trigonal AlIn2Sb3 (space group No. 156) by MACE-MPA-0 (machine-learned potential) => ΔHf -0.12 eV atom⁻¹
orthorhombic MoW (space group No. 65) by PBE => ΔHf -0.01 eV atom⁻¹
W3AlC2 (space group P63/mmc) by PBE => ΔHf 0.11 eV atom⁻¹
trigonal S2SeSn3 (space group No. 164) by MS2 (remark: doubtful: it includes the strain energy of another functional's geometry) => ΔHf -0.38 eV atom⁻¹
monoclinic InN4Sc3 (space group No. 12) by PET-OMat-S+D3(BJ) (machine-learned potential) => ΔHf -1.54 eV atom⁻¹
tetragonal Co2FeMnNi4 (space group No. 115) by PBE => ΔHf -0.05 eV atom⁻¹
trigonal CN2PbTi2 (space group No. 156) by PBE => ΔHf -0.53 eV atom⁻¹
PbTiO3 (space group Amm2) by BLYP => ΔHf -2.49 eV atom⁻¹ [experiment: PbTiO3 (macedonite, P4mm): formation enthalpy -1198.7 kJ/mol (298.15 K)]
rhombohedral Al2GaO6Sc (space group No. 146) by PBE => ΔHf -2.80 eV atom⁻¹
orthorhombic Cd4HgS5 (space group No. 44) by PET-OMat-S (machine-learned potential) => ΔHf -0.54 eV atom⁻¹
SrGa2Al2 (space group Imm2) by LDA (remark: doubtful: it includes the strain energy of another functional's geometry) => ΔHf -0.34 eV atom⁻¹
Pb2GeSe3 (space group P3m1) by MACE-MPA-0 (machine-learned potential) => ΔHf -0.43 eV atom⁻¹
Al5GaP6 (space group P31m) by PBEsol => ΔHf -0.54 eV atom⁻¹
tetragonal Ba2HfO6Zr (space group No. 123) by PBEsol => ΔHf -3.47 eV atom⁻¹
orthorhombic GeHf3Zr4 (space group No. 25) by MACE-MPA-0 (machine-learned potential) => ΔHf -0.12 eV atom⁻¹
tetragonal H4RbSc (space group No. 119) by MACE-MPA-0+D3(BJ) (machine-learned potential) => ΔHf -0.26 eV atom⁻¹